Cs4PtAs2 (R-3m); r2SCAN+rVV10 shifted to the HSE06 gap; refractive index at 589 nm (across c): 2.24; refractive index at 589 nm (along c): 0.62
monoclinic CaNb2O(P4O13)(P2O7) (C2/m, #12); r2SCAN shifted to the HSE06 gap; refractive index at 589 nm (at 7° from a): 1.67; refractive index at 589 nm (along b): 1.71; refractive index at 589 nm (nearly perpendicular to the ab plane): 1.74
orthorhombic BaGdCuTe2Se (Cmcm, #63); r2SCAN+rVV10 shifted to the HSE06 gap; refractive index at 589 nm (along a): 3.15; refractive index at 589 nm (along b): 3.18; refractive index at 589 nm (along c): 3.18
orthorhombic Rb4OIBr (Cmcm, #63); r2SCAN+rVV10 shifted to the HSE06 gap; refractive index at 589 nm (along a): 1.69; refractive index at 589 nm (along b): 1.74; refractive index at 589 nm (along c): 1.69
Cs3Tl(SO4)2 (P-3m1); r2SCAN shifted to the HSE06 gap; refractive index at 589 nm (across c): 1.67; refractive index at 589 nm (along c): 1.68
tetragonal ordered AgI0.5Br0.5 (I-42d, #122); r2SCAN+rVV10 shifted to the HSE06 gap; refractive index at 589 nm (across c): 2.19; refractive index at 589 nm (along c): 2.20
tetragonal CePaN2Te (I4mm, #107); r2SCAN shifted to the HSE06 gap; refractive index at 589 nm (across c): 2.13; refractive index at 589 nm (along c): 1.74
monoclinic Na4ZnO3 (Cc, #9); r2SCAN shifted to the HSE06 gap; refractive index at 589 nm (at 4° from c): 1.73; refractive index at 589 nm (along b): 1.77; refractive index at 589 nm (nearly perpendicular to the bc plane): 1.82
orthorhombic GdSeCl (Pmmn, #59); r2SCAN+rVV10 shifted to the HSE06 gap; refractive index at 589 nm (along a): 2.29; refractive index at 589 nm (along b): 2.50; refractive index at 589 nm (along c): 2.17
monoclinic AgBi2F8 (C2/m, #12); r2SCAN shifted to the HSE06 gap; refractive index at 589 nm (at 24° from c): 1.88; refractive index at 589 nm (along b): 2.24; refractive index at 589 nm (at 42° from a): 2.39
PbInGaF6 (P312); r2SCAN shifted to the HSE06 gap; refractive index at 589 nm (across c): 1.75; refractive index at 589 nm (along c): 1.72
monoclinic K2Li2ThTe4 (C2/m, #12); r2SCAN+rVV10 shifted to the HSE06 gap; refractive index at 589 nm (nearly perpendicular to the bc plane): 2.69; refractive index at 589 nm (along b): 2.81; refractive index at 589 nm (at 4° from c): 2.84